Calculated properties

| compound | system | theory | shortest bond from adsorbate O to surface Mo [Å] |
|---|---|---|---|
| SiMe3(OEt) adsorbed on bare Mo(110) | molecular adsorption, coverage 0.89 nm⁻² | rev-vdW-DF2 | 2.38 |